Computed values

formula, symmetry, case, functional, remark, result
RbKZnSn, P21/m, "+3.6% biaxial strain in the (001) plane, other dimensions held", MGGAC, "doubtful: the k-points may have missed a band edge, or a crossing of bands", computed electronic band gap 0.7 eV
Ga2AlN3, "I-4m2, no. 119", +0.8% uniaxial strain along [110], HSE06+BSE, -, n(589 nm) with excitonic effects 2.342
Pd2Ag3, "R-3m, no. 166", -, HISS, -, average volume per atom 16 Å³ per atom
KRhSe2, "R-3m, no. 166", -, PBEsol, -, average volume per atom 22 Å³ per atom
CsRbCaCl4, "I4mm, no. 107", -1.2% biaxial strain in the (001) plane, r²SCAN, -, "E(ε) − E(0) 1.535 meV atom⁻¹; average in-plane normal stress (+ tensile, − compressive) -0.609 GPa"
InAu2Bi, Pm, -, LDA, -, DOS within ~0.2 eV of EF 0.394 states/eV per atom; average Fermi velocity 9.355 10⁵ m/s
Ba2Au3Pb, "Pmm2, no. 25", -, PET-MAD-S 1.6 (machine-learned potential), -, "shear modulus (VRH average) 16.08 GPa; aggregate Young's modulus Y (VRH) 42.58 GPa; VRH Poisson's ratio 0.324; polycrystalline longitudinal sound velocity 2.510 km/s; speed of sound (shear waves, polycrystal) 1.282 km/s; Debye temperature (elastic) 137.1 K"
Ba2CuAuO4, "P4/mmm, no. 123", -2% biaxial strain in the (100) plane, PBEsol+DMFT, -, max. long-lived d moment (PM state) 0.019 Bohr magnetons; maximum equal-time d-shell moment 0.488 Bohr magnetons; quasiparticle mass enhancement 1.002